With r2SCAN, we obtain for ScMoTc2 (space group Fm-3m) (remark: the magnetic order is undecided) a largest atomic moment of 0.18 μB, a magnetisation of 0.06 T, a size of the spin polarisation at Fermi level of 12 % and a lead of parallel spins over the best other order of 2 meV per magnetic atom. With r2SCAN, we obtain for sodium antimony disulfide (space group P2/c, #13) a formation energy of -0.75 eV/atom. With a learned potential, in random cells that it relaxed and DFT didn't, we obtain for HfTi<sub>2</sub>Os<sub>3</sub> (space group P4/mmm, #123) (pair: Hf Ti) an ordering energy by a learned potential, in cells that it relaxed and DFT didn't of 7 meV per atom. Calculations on LiInSi<sub>2</sub>As<sub>4</sub> (space group I-4, #82) (gap: HSE06, wavelength: 589, thickness: 500) with an independent-particle absorption spectrum (r2SCAN+rVV10, shifted to HSE06's gap) yield a calculated height of the onset of absorption above the band gap of 0.07 eV, a refractive index at 589 nm of 3.75 and a birefringence at 589 nm of 0.079.